We ran DFT (LDA) on the (100) facet of Bi2Se3 [Pnma, no. 62] (11.6 Å film) and found that its conduction band minimum below the vacuum level is 4.53 eV.

When the (11-20) facet of In3P2As [P3m1, no. 156] (4.2 Å film) is calculated with hybrid DFT (HSE06), the conduction band minimum below the vacuum level is 3.30 eV.

We ran DFT (LDA) on the (110) facet of zincblende SnC [F-43m, no. 216] (5.3 Å film, hydrogen-capped) and found that its conduction band minimum below the vacuum level is 2.64 eV.

When the (110) surface of YSc4N5 [I4/m] (5.1 Å film) is calculated with DFT (PBEsol), the conduction band minimum below the vacuum level is 2.84 eV.

When an atomically thin sheet of Sn2GeSe6 [R-3, no. 148] (2 layers) is calculated with hybrid DFT (HSE06), the conduction band minimum below the vacuum level is 5.34 eV.

When the (11-20) facet of HgCd2S2Se [P3m1, no. 156] (6.3 Å film) is calculated with PBE+D4, the conduction band minimum below the vacuum level is 4.23 eV.

When the (100) facet of AlGaN2 [P-4m2, no. 115] (7.9 Å film) is calculated with PBE0, the conduction band minimum below the vacuum level is 2.81 eV.

We ran DFT (PBEsol) on the (11-20) facet of InGaAs2 [P3m1, no. 156] (6.2 Å film) and found that its conduction band minimum below the vacuum level is 4.45 eV.

When the (101) facet of rutile MgF2 [P4_2/mnm, no. 136] (10.3 Å film) is calculated with HSE06@PBE, the conduction band minimum below the vacuum level is 1.84 eV.

We ran DFT (PBE) on a slab model of the (001) surface of SiO2 (about 7 Å thick, with Se for the outermost O) and found that its conduction band minimum below the vacuum level is 4.05 eV.

We ran DFT (PBEsol) on the (10-10) facet of SiC [P6_3/mmc, no. 194] (4.9 Å film) and found that its conduction band minimum below the vacuum level is 5.76 eV. When SiC (6H, P63mc) is measured, the electron affinity is 3.7 eV (300 K).

We ran DFT (PBEsol) on the (0001) facet of rhombohedral CdSnO3 (10.0 Å film) and found that its conduction band minimum below the vacuum level is 4.76 eV.

We ran DFT (PBE) on the (11-20) facet of delafossite AgAlO2 [R-3m, no. 166] (4.4 Å film) and found that its conduction band minimum below the vacuum level is 3.81 eV.

When an atomically thin sheet of HfZrSn2S8 [Pm, no. 6] (2 layers) is calculated with DFT (LDA), the conduction band minimum below the vacuum level is 5.63 eV.

We ran PBEsol0 on the (001) surface of Mg2ZnO3 [Immm] (9.1 Å film) and found that its conduction band minimum below the vacuum level is 2.23 eV.

When the (11-20) facet of Mg3ZnO4 [P3m1, no. 156] (6.6 Å film) is calculated with DFT (PBE), the conduction band minimum below the vacuum level is 3.16 eV.

We ran PW91 on a sheet of MoSeS [P-3m1] (2 layers) and found that its conduction band minimum below the vacuum level is 4.54 eV.

When the (110) facet of Pb2SSe [P4/mmm, no. 123] (11.9 Å film) is calculated with HSE03, the conduction band minimum below the vacuum level is 3.17 eV.

We ran DFT (PBE) on an atomically thin sheet of Si3H (with Br for the outermost H) and found that its conduction band minimum below the vacuum level is 4.41 eV.

We ran hybrid DFT (HSE06) on an atomically thin sheet of WMo2S4Se2 and found that its conduction band minimum below the vacuum level is 3.72 eV.

We ran HSE06@PBE on the (100) facet of SnSi3 [C2/m, no. 12] (13.2 Å film, hydrogen-capped) and found that its conduction band minimum below the vacuum level is 3.51 eV.

We ran DFT (PBE) on the (11-20) facet of YAgF4 [R-3m, no. 166] (6.0 Å film) and found that its conduction band minimum below the vacuum level is 4.20 eV.

When the (11-20) facet of In5P4As [R3m, no. 160] (4.2 Å film) is calculated with DFT (r2SCAN), the conduction band minimum below the vacuum level is 3.50 eV.

We ran DFT (PBEsol) on the (100) surface of ZnSiO3 [C2/m] (11.8 Å film) and found that its conduction band minimum below the vacuum level is 4.91 eV.

When the (010) surface of SnSiO4 [Cmmm] (9.6 Å film) is calculated with PW91, the conduction band minimum below the vacuum level is 5.53 eV.

When the (110) surface of β-HgS [F-43m] (12.5 Å film) is calculated with DFT (PBEsol), the conduction band minimum below the vacuum level is 5.10 eV.

We ran PW91 on the (100) surface of BiTaTe4 [Pmn21] (5.8 Å film) and found that its conduction band minimum below the vacuum level is 4.32 eV.

We ran DFT (PBEsol) on the (11-20) surface of GeSb2Se4 [R-3m] (3.9 Å film) and found that its conduction band minimum below the vacuum level is 4.05 eV.

We ran DFT (r2SCAN) on the (100) facet of SiSn [Imm2, no. 44] (8.4 Å film, hydrogen-capped) and found that its conduction band minimum below the vacuum level is 3.35 eV.

When the (11-20) surface of ScAlN2 [R-3m] (9.1 Å film) is calculated with WC, the conduction band minimum below the vacuum level is 2.77 eV.

We ran HSE06@PBE on the (010) facet of AlGaAs2 [Cm, no. 8] (17.9 Å film) and found that its conduction band minimum below the vacuum level is 3.60 eV.

We ran optB88-vdW on the (010) facet of Ge2Sb2Te5 [Cm, no. 8] (6.0 Å film) and found that its conduction band minimum below the vacuum level is 3.87 eV.